When a neutral H interstitial in Cu9ZnGa2 (P4/mmm) (48 atoms per supercell, pure elements as reference) is calculated with SevenNet-l3i5 (machine-learned potential), the formation enthalpy is 0.31 eV. When a sheet of Sn3S4Se2 (R3) (3 ML) is calculated with rVV10, the average electron effective mass is 0.41 m0. When Cd2OS (I-42d) is calculated with DFT (r2SCAN), the average volume per atom is 20.5 Å3/atom. When the (11-20) surface of BeCd2ZnS4 (R3m) (9.6 Å thick) is calculated with DFT (r2SCAN), the E_vac − E_VBM is 6.21 eV.